According to HSEsol, rhodium at a substitutional site in face-centered cubic Au (1 in 27) (remark: doubtful) has a near-Fermi-level density of states (DOS, window half-width ≈ 0.4 eV) of 0.204 states/eV per atom.
According to PBEsol+SOC, a neutral Ce vacancy in CeAl2Ge2 (space group P-3m1) (30-atom cell) (remark: doubtful) has a near-Fermi-level density of states (DOS, window half-width ≈ 0.4 eV) of 1.431 states/eV per atom, a total magnetization of the cell of 4.071 μB, a maximum atom-resolved spin moment of 0.690 μB and a largest absolute orbital contribution to an atom's magnetic moment of 0.594 μB.
At the SCAN+rVV10 level, antimony substituting for aluminum in trigonal Al1 Co2 Si2 (space group P-3m1) (1 in 6) shows a near-Fermi-level density of states (DOS, window half-width ≈ 0.4 eV) of 0.258 states/eV per atom.
At the optB88-vdW level, chlorine substituting for sulfur (site 3 of 4) in monoclinic Nb1 S2 Se2 W1 (space group Cm) (1 in 8) (remark: doubtful: the average over energy may be far from the value at the Fermi level itself, and can even change the other way) shows a near-Fermi-level density of states (DOS, window half-width ≈ 0.4 eV) of 0.386 states/eV per atom.
According to BEEF-vdW, selenium substituting for iridium in tetragonal Ir1 O2 (space group P42/mnm) (25% Se) has a near-Fermi-level density of states (DOS, window half-width ≈ 0.4 eV) of 0.502 states/eV per atom.
According to r²SCAN, a neutral vacant magnesium site (site 1 of 5) in tetragonal Ca1 Mg14 Zr1 (space group P4/mmm) (32-atom cell) has a near-Fermi-level density of states (DOS, window half-width ≈ 0.4 eV) of 0.555 states/eV per atom.
At the PBEsol level, silicon substituting for aluminum in monoclinic Al1 Au2 Zn2 (space group P2/c) (1 in 6) shows a near-Fermi-level density of states (DOS, window half-width ≈ 0.4 eV) of 0.283 states/eV per atom.
According to PBEsol, tetragonal Pt6 Ti1 Zn1 (space group P4/mmm) has a near-Fermi-level density of states (DOS, window half-width ≈ 0.4 eV) of 0.578 states/eV per atom.
According to HSE06, rhombohedral C5 Si2 Ti1 W2 (space group R3m) has a near-Fermi-level density of states (DOS, window half-width ≈ 0.4 eV) of 0.280 states/eV per atom.
According to MS-PBEl, tetragonal Al10 Cu1 Ir1 W4 (space group P4/mmm) has a near-Fermi-level density of states (DOS, window half-width ≈ 0.4 eV) of 0.372 states/eV per atom.
At the r²SCAN level, a neutral vacant platinum site in monoclinic Co7 Fe5 Pt2 (space group C2/m) (28-atom cell) shows a near-Fermi-level density of states (DOS, window half-width ≈ 0.4 eV) of 0.571 states/eV per atom, a spin polarization near the Fermi level of -54.15 %, a total magnetization of the cell of 56.57 μB and a maximum atom-resolved spin moment of 3.145 μB.
According to HSE06, orthorhombic Al8 Cu2 Ir1 Ru1 (space group C222) has a near-Fermi-level density of states (DOS, window half-width ≈ 0.4 eV) of 0.314 states/eV per atom.
According to LDA, arsenic substituting for tellurium (3-fold site) in monoclinic Cu2 Hf1 Rb2 Te4 (space group C2/m) (8.33% As) has a near-Fermi-level density of states (DOS, window half-width ≈ 0.4 eV) of 0.195 states/eV per atom.
According to r²SCAN, hexagonal Co1 Cu1 Ru2 (space group P-6m2) has a near-Fermi-level density of states (DOS, window half-width ≈ 0.4 eV) of 0.973 states/eV per atom, a spin polarization near the Fermi level of 13.73 % and a maximum atom-resolved spin moment of 1.724 μB.
According to LDA, Zr3TaS8 (space group R-3m) has a near-Fermi-level density of states (DOS, window half-width ≈ 0.4 eV) of 0.329 states/eV per atom.
According to r²SCAN+SOC, a neutral C vacancy (next to 4 Al) in Al4Ta2C5 (space group C2/m) (33-atom cell) has a near-Fermi-level density of states (DOS, window half-width ≈ 0.4 eV) of 0.124 states/eV per atom.
At the HSE12s level, a neutral vacant antimony site (site 2 of 3) in tetragonal Au1 La2 Pd3 Sb4 (space group P-4m2) (30-atom cell) shows a near-Fermi-level density of states (DOS, window half-width ≈ 0.4 eV) of 0.312 states/eV per atom.
At the BEEF-vdW level, tantalum substituting for niobium (site 1 of 2) in monoclinic Nb6C5 (1 in 18) shows a near-Fermi-level density of states (DOS, window half-width ≈ 0.4 eV) of 0.355 states/eV per atom.
At the r²SCAN level, a neutral cadmium-on-magnesium antisite defect in orthorhombic Cd2 Mg2 S3 Te1 (space group Cmmm) (32-atom cell) shows a near-Fermi-level density of states (DOS, window half-width ≈ 0.4 eV) of 0.074 states/eV per atom.
At the r²SCAN level, titanium substituting for iron in tetragonal Fe1 Sn2 (space group I4/mcm) (25% Ti) (remark: not the ground state; doubtful) shows a near-Fermi-level density of states (DOS, window half-width ≈ 0.4 eV) of 0.530 states/eV per atom, a spin polarization near the Fermi level of -17.84 %, a total magnetization of the cell of 5.175 μB and a maximum atom-resolved spin moment of 2.639 μB.
According to PBEsol, a neutral vacant lanthanum site (site 1 of 2) in hexagonal La2 Pd1 Sb2 (space group P63mc) (40-atom cell) has a near-Fermi-level density of states (DOS, window half-width ≈ 0.4 eV) of 0.386 states/eV per atom.
According to AM05, gold substituting for silicon in eta-Fe5Si3 (1 in 12) has a near-Fermi-level density of states (DOS, window half-width ≈ 0.4 eV) of 0.883 states/eV per atom, a spin polarization near the Fermi level of -50.06 %, a total magnetization of the cell of 35.26 μB and a maximum atom-resolved spin moment of 2.548 μB.
At the PBEsol level, a neutral vacant niobium site in Nb2InC MAX phase (32-atom cell) shows a near-Fermi-level density of states (DOS, window half-width ≈ 0.4 eV) of 0.441 states/eV per atom.
According to r²SCAN+D3(BJ), monoclinic Mo1 Se4 Ta1 (space group Cm) has a near-Fermi-level density of states (DOS, window half-width ≈ 0.4 eV) of 0.266 states/eV per atom.